DFT results

We ran Stillinger-Weber (force field) on ZnHgSTe [R3m] and found that its G_H is 23.82 GPa, its E_Hill is 63.65 GPa, its elastic tensor component C11 is 99.95 GPa, its elastic tensor component C12 is 49.96 GPa, its elastic tensor component C13 is 45.31 GPa and its elastic tensor component C33 is 102.2 GPa.

When A-type Lu₂O₃ is calculated with GGA-PBE, the G_H is 43.65 GPa, the E_Hill is 119.7 GPa, the elastic tensor component C11 is 267.5 GPa, the elastic tensor component C12 is 150.8 GPa, the elastic tensor component C13 is 102.3 GPa and the elastic tensor component C33 is 193.2 GPa. Experimentally, Lu2O3 (Ia-3) has a Young's modulus of 204 GPa. Experimentally, Lu2O3 (Mn2O3 type, Ia-3) has a shear modulus of 69.31 GPa (polycrystal, 293 K, 96% dense, resonance).

When SnK₄Te₄ [P-43m] is calculated with GGA-PBEsol, the G_H is 5.68 GPa, the E_Hill is 14.92 GPa, the elastic tensor component C11 is 25.84 GPa, the elastic tensor component C12 is 7.04 GPa and the elastic tensor component C44 is 4.01 GPa.

When ordered Hf₀.₅Zr₀.₅Se₂ [I-4m2] is calculated with PET-OMat-S (machine-learned potential), the G_H is 26.16 GPa, the E_Hill is 65.32 GPa, the elastic tensor component C11 is 164.9 GPa, the elastic tensor component C12 is 30.23 GPa, the elastic tensor component C13 is 17.98 GPa and the elastic tensor component C33 is 34.19 GPa.